Computed values

At the HSE level, Ti replacing Sn (Ti_Sn) in barium lanthanum tin oxide BaLa2SnO6 in P21/c (on 1 of 4 sublattice sites) shows a theoretical widest gap in the density of states around E_F of 4.909 eV and a theoretical occupied-unoccupied gap of 4.909 eV.
According to r²SCAN, the Mg-La-Sn compound MgLaSn in P4/nmm has an E_form of -0.7 eV per atom.
According to r2SCAN-L, vanadium replacing Al in MoSi2-type AlCr2 (on 1 of 9 sublattice sites) has an energy of substitution of 0.2 eV.
According to SG4, the (10-11) surface of nickel germanide Ni3Ge2 in R-3m (8.3 Å thick film) (remark: doubtful: it includes the strain energy of another functional's geometry) has a γ_surf of 1.7 J m⁻².